amorphous silicon magnesium oxide (Si0.78Mg0.22O1.78) by r2SCAN+rVV10 (remark: a learned potential made the glass; this method failed its lab check; its conductivities tend to be low) → Allen-Feldman thermal conductivity (100 K) 0.436 W/(m K), Allen-Feldman thermal conductivity (150 K) 0.608 W/(m K), Allen-Feldman thermal conductivity (200 K) 0.727 W/(m K), Allen-Feldman thermal conductivity (250 K) 0.812 W/(m K), Allen-Feldman thermal conductivity (400 K) 0.962 W/(m K), Allen-Feldman thermal conductivity (500 K) 1.02 W/(m K)
amorphous Se-S-Ge (28 at.% S and 17 at.% Ge, balance Se) by r2SCAN+rVV10 (remark: a learned potential made the glass; this method failed its lab check; its conductivities tend to be low) → Allen-Feldman thermal conductivity (600 K) 0.129 W/(m K)
amorphous Si60H30C10 at 1.992 g/cm³ by r2SCAN+rVV10 (remark: a learned potential made the glass; the alloy has partly unmixed; this method failed its lab check; its conductivities tend to be low) → Allen-Feldman thermal conductivity (100 K) 0.342 W/(m K), Allen-Feldman thermal conductivity (150 K) 0.440 W/(m K), Allen-Feldman thermal conductivity (200 K) 0.495 W/(m K), Allen-Feldman thermal conductivity (250 K) 0.527 W/(m K), Allen-Feldman thermal conductivity (400 K) 0.570 W/(m K), Allen-Feldman thermal conductivity (500 K) 0.582 W/(m K)
amorphous Te-Sb-Si (21 at.% Sb and 15 at.% Si, balance Te) by r2SCAN+rVV10 (remark: a learned potential made the glass; this method failed its lab check; its conductivities tend to be low) → Allen-Feldman thermal conductivity (100 K) 0.118 W/(m K), Allen-Feldman thermal conductivity (150 K) 0.123 W/(m K), Allen-Feldman thermal conductivity (200 K) 0.125 W/(m K), Allen-Feldman thermal conductivity (250 K) 0.125 W/(m K), Allen-Feldman thermal conductivity (400 K) 0.127 W/(m K), Allen-Feldman thermal conductivity (500 K) 0.127 W/(m K)